[ωB97M-V/C-PCM//B3LYP-D4] the aqueous cleavage of the Si-O bond of Si(OH)3-OSi(OH)3 (a cluster model of SiO2) by NH3, 3 further explicit waters, etchant at 1 mol/L, associative path (remark: this method missed its lab check; the change with temperature is unreliable): log10 of the Eyring rate per bond in s⁻¹ (80 °C, 1 mol/L of etchant) = -3.9
[r²SCAN-D4/SMD//B3LYP-D4] the aqueous cleavage of the Si-Cl bond of Si(OSiH3)2(OH)-Cl (a cluster model of SiO2 with leftover Cl) by F⁻, 3 further explicit waters, etchant at 1 mol/L, associative path (remark: this method missed its lab check; the change with temperature is unreliable): log10 of the Eyring rate per bond in s⁻¹ (80 °C, 1 mol/L of etchant) = 7.9
[PBE0-D3(BJ)/SMD//B3LYP-D4] Sn-O bond breaking by H2O2(aq), without O-O scission, in SnO2 modeled as a Sn(OH)3-OSn(OH)3 cluster, 3 additional explicit waters, etchant concentration 1 mol/L, via initial coordination of the entering group to the metal (remark: this method missed its lab check; the change with temperature is unreliable; the metal has fewer neighbors than in many solids, so may react far more easily than its film; the metal may hold too few waters; ωB97M-V's barriers on metals are below measured ones; forms with a further bridge, which can be much lower, were left out): log10 of the Eyring rate per bond in s⁻¹ (80 °C, 1 mol/L of etchant) = 6.0
[LC-ωPBE-D3(BJ)/SMD//B3LYP-D4] Si–N bond cleavage in Si(NH2)3-N(SiH3)2 (a silicon nitride cluster model) by HF2⁻ with NH4⁺ in aqueous solution, extra explicit H2O: 3, etchant: 1 mol/L, preassociated, mechanism: associative (remark: this method missed its lab check; the change with temperature is unreliable; probably overstates the barrier, as another protonated group would leave first; a lower path may exist; ωB97M-V's Si-N barriers are far below those from measured etch rates): log10 of the Eyring rate per bond in s⁻¹ (80 °C, 1 mol/L of preassociated etchant) = -3.8
[LC-ωPBE-D3(BJ)/SMD//B3LYP-D4] HCl-induced splitting of the Si–N bond in a water-solvated silicon nitride cluster (Si(NH2)2(OH)-NHSiH3), extra explicit H2O: 3, etchant: 1 mol/L, preassociated, mechanism: associative (remark: this method missed its lab check; the change with temperature is unreliable; probably overstates the barrier, as another protonated group would leave first; ωB97M-V's Si-N barriers are far below those from measured etch rates): log10 of the Eyring rate per bond in s⁻¹ (80 °C, 1 mol/L of preassociated etchant) = -2.7
[ωB97M-V/C-PCM//B3LYP-D4] breaking of the silicon-silicon bond in Si(SiH3)(OH)2-SiH3 (a molecular model of silicon) by the OH⁻ ion in water, explicit solvation by 3 further H2O, 1 mol dm⁻³ etchant, by an associative mechanism (remark: this method missed its lab check; the change with temperature is unreliable): log10 of the Eyring rate per bond in s⁻¹ (80 °C, 1 mol/L of etchant) = 6.1
[r²SCAN-D4/SMD//B3LYP-D4] wet chemical oxidation of the Ge-Te bond in GeTe (cluster model GeH2(OH)-TeGeH3) by aqueous Br2, multistep oxidation in 1 M etchant with 3 extra explicit solvent waters (remark: this method missed its lab check; the change with temperature is unreliable; rough, as its top isn't a saddle): log10 of the Eyring rate per bond in s⁻¹ (80 °C, 1 mol/L of etchant) = 6.7
[PBE0-D3(BJ)/SMD//B3LYP-D4] Ge–O bond cleavage in GeCl3-OGeH3 (a cluster model of GeO2) by HCl in aqueous solution, extra explicit H2O: 3, etchant: 1 mol/L, preassociated, mechanism: associative (remark: this method missed its lab check; the change with temperature is unreliable): log10 of the Eyring rate per bond in s⁻¹ (80 °C, 1 mol/L of preassociated etchant) = 2.8
[r²SCAN-D4/SMD//B3LYP-D4] F⁻-induced Si–N bond scission in the SiCN model cluster Si(OH)3-N(CH3)2 in water, explicit solvation by 3 further H2O, 1 mol dm⁻³ etchant, by an associative mechanism (remark: this method missed its lab check; the change with temperature is unreliable; ωB97M-V's Si-N barriers are far below those from measured etch rates): log10 of the Eyring rate per bond in s⁻¹ (80 °C, 1 mol/L of etchant) = 5.3
[DLPNO-CCSD(T)/CBS//B3LYP-D4 plus ωB97M-V/SMD solvation] the aqueous cleavage of the Si-O bond of Si(OH)2F-OSiH3 (a cluster model of SiO2) by HF with H3O⁺, 3 further explicit waters, etchant at 1 mol/L, its parts already together, associative path (remark: this method missed its lab check; the change with temperature is unreliable): log10 of the Eyring rate per bond in s⁻¹ (80 °C, 1 mol/L of preassociated etchant) = 2.4
[PBE0-D3(BJ)/SMD//B3LYP-D4] Si–O bond cleavage in SiF3-OSiH3 (a cluster model of SiO2) by HCl in aqueous solution, extra explicit H2O: 3, etchant: 1 mol/L, preassociated, mechanism: associative (remark: this method missed its lab check; the change with temperature is unreliable): log10 of the Eyring rate per bond in s⁻¹ (80 °C, 1 mol/L of preassociated etchant) = -1.0
[r²SCAN-D4/SMD//B3LYP-D4] Ge-Si bond oxidation in an aqueous medium with HO2⁻ as the oxidant (SiGe represented by a GeH2(SiH3)-SiH3 cluster), multistep oxidation in 1 M etchant with 2 extra explicit solvent waters (remark: this method missed its lab check; the change with temperature is unreliable; ωB97M-V's barriers for Ge and SiGe are far above those from measured etch rates): log10 of the Eyring rate per bond in s⁻¹ (80 °C, 1 mol/L of etchant) = 6.7
[LC-ωPBE-D3(BJ)/SMD//B3LYP-D4] Si–O bond cleavage in Si(OSiH3)F2-OSiH3 (a cluster model of SiO2) by HF in aqueous solution, explicit solvation by 4 further H2O, 1 mol dm⁻³ etchant, by an associative mechanism (remark: this method missed its lab check; the change with temperature is unreliable): log10 of the Eyring rate per bond in s⁻¹ (80 °C, 1 mol/L of etchant) = 4.0
[ωB97M-V/C-PCM//B3LYP-D4] Si–Si bond cleavage by water in the Si cluster model Si(SiH3)F2-SiH3 in the aqueous phase, 3 additional explicit water molecules, pure water, associative mechanism (remark: this method missed its lab check; the change with temperature is unreliable): log10 of the Eyring rate per bond in s⁻¹ (80 °C, in pure water) = -2.4, log10 of the Eyring rate per bond in s⁻¹ (160 °C, in pure water) = -1.2
[PBE0-D3(BJ)/SMD//B3LYP-D4] Si–Ge scission in SiGe by F⁻(aq) with NH4⁺(aq) (cluster model: Si(GeH3)(OH)2-GeH3), extra explicit H2O: 3, etchant: 1 mol/L, preassociated, mechanism: associative (remark: this method missed its lab check; the change with temperature is unreliable; ωB97M-V's barriers for Ge and SiGe are far above those from measured etch rates): log10 of the Eyring rate per bond in s⁻¹ (80 °C, 1 mol/L of preassociated etchant) = 5.0
[ωB97M-V/C-PCM//B3LYP-D4] Si-O bond-breaking step for hydridosilsesquioxane (cluster model SiH(OH)2-OSiH3) reacting with F⁻ in water, explicit solvation by 3 further H2O, 1 mol dm⁻³ etchant, by an associative mechanism (remark: this method missed its lab check; the change with temperature is unreliable): log10 of the Eyring rate per bond in s⁻¹ (80 °C, 1 mol/L of etchant) = 4.0
[r²SCAN-D4/SMD//B3LYP-D4] the aqueous cleavage of the B-O bond of [B(OH)3-OSiH3]⁻ (a cluster model of borosilicate glass) by F⁻, 3 further explicit waters, etchant at 1 mol/L, dissociative path (remark: this method missed its lab check; the change with temperature is unreliable; continuum solvation is poor at so high a charge): log10 of the Eyring rate per bond in s⁻¹ (80 °C, 1 mol/L of etchant) = 4.2
[ωB97M-V/C-PCM//B3LYP-D4] the aqueous cleavage of the Ge-H bond of GeF3-H by HF2⁻, 3 further explicit waters, etchant at 1 mol/L, associative path (remark: this method missed its lab check; the change with temperature is unreliable; ωB97M-V's barriers for Ge and SiGe are far above those from measured etch rates): log10 of the Eyring rate per bond in s⁻¹ (80 °C, 1 mol/L of etchant) = 5.2
[LC-ωPBE-D3(BJ)/SMD//B3LYP-D4] Si–Si bond cleavage by water in the Si cluster model Si(OH)3-SiH3 in the aqueous phase, 2 additional explicit water molecules, pure water, associative mechanism (remark: this method missed its lab check; the change with temperature is unreliable): log10 of the Eyring rate per bond in s⁻¹ (80 °C, in pure water) = -4.8, log10 of the Eyring rate per bond in s⁻¹ (160 °C, in pure water) = -2.9
[LC-ωPBE-D3(BJ)/SMD//B3LYP-D4] aqueous-phase rupture of the Si–O linkage by H2O, facilitated by H3PO4, in gallium silicate modeled as the cluster Si(OH)3-OGa(OH)2(H2O), explicit solvation by 3 further H2O, 1 mol dm⁻³ etchant, by an associative mechanism (remark: this method missed its lab check; the change with temperature is unreliable; the metal has fewer neighbors than in many solids, so may react far more easily than its film; the metal may hold too few waters; forms with a further bridge, which can be much lower, were left out): log10 of the Eyring rate per bond in s⁻¹ (80 °C, 1 mol/L of etchant) = 1.4, log10 of the Eyring rate per bond in s⁻¹ (160 °C, 1 mol/L of etchant) = 2.4
[PBE0-D3(BJ)/SMD//B3LYP-D4] Si–N bond cleavage by aqueous OH⁻ in the silicon nitride cluster model Si(NH2)3-NHSiF3, explicit solvation by 3 further H2O, 1 mol dm⁻³ etchant, by an associative mechanism (remark: this method missed its lab check; the change with temperature is unreliable; ωB97M-V's Si-N barriers are far below those from measured etch rates): log10 of the Eyring rate per bond in s⁻¹ (80 °C, 1 mol/L of etchant) = 1.1
[PBE0-D3(BJ)/SMD//B3LYP-D4] OH⁻-mediated In–N bond scission in the InN model cluster In(OH)F(H2O)-NHIn(OH)2(H2O) in water, hydrolytic pathway, 1 M etchant, 3 added explicit waters (remark: this method missed its lab check; the change with temperature is unreliable; the metal has fewer neighbors than in many solids, so may react far more easily than its film; the metal may hold too few waters; ωB97M-V's barriers on metals are below measured ones; forms with a further bridge, which can be much lower, were left out): log10 of the Eyring rate per bond in s⁻¹ (80 °C, 1 mol/L of etchant) = 4.2
[LC-ωPBE-D3(BJ)/SMD//B3LYP-D4] the aqueous cleavage of the Sn-O bond of Sn(OH)3-OZn(OH)(H2O)2 (a cluster model of an oxide of In, Ga, Zn or Sn, such as IGZO or ITO) by HF with H3O⁺, 3 further explicit waters, etchant at 1 mol/L, its parts already together, a path on which the metal first binds the new group (remark: this method missed its lab check; the change with temperature is unreliable; the metal has fewer neighbors than in many solids, so may react far more easily than its film; the metal may hold too few waters; ωB97M-V's barriers on metals are below measured ones; forms with a further bridge, which can be much lower, were left out): log10 of the Eyring rate per bond in s⁻¹ (80 °C, 1 mol/L of preassociated etchant) = 7.3
[DLPNO-CCSD(T)/CBS//B3LYP-D4 plus ωB97M-V/SMD solvation] the aqueous oxidation of the Si-H bond of SiH(SiH3)2-H (a cluster model of silicon) by HO2⁻, 3 further explicit waters, etchant at 1 mol/L, multistep oxidation (remark: this method missed its lab check; the change with temperature is unreliable): log10 of the Eyring rate per bond in s⁻¹ (80 °C, 1 mol/L of etchant) = 1.0